Computed values

When an O atom (bonded to 1 In, 1 Ga and 1 Zn; 2.64 Å from the defect) at interstitial H (charge -1; as a hydroxyl; nearest metals Ga at 2.4 Å, Zn at 2.8 Å, In at 2.9 Å, Ga at 3.0 Å and Ga at 3.2 Å) in InGaZnO<sub>4</sub> (amorphous, low density, 5.24 g/cm³) is calculated with r²SCAN (remark: such values missed their lab check; a learned potential made the glass; it may ionize in a larger cell; metals trap two of the electrons, and in HSE06 such forms are almost never as stable as charge +1; includes a lasting rearrangement of the glass), the ¹⁷O C_Q is 4.93 MHz and the η (EFG) is 0.33.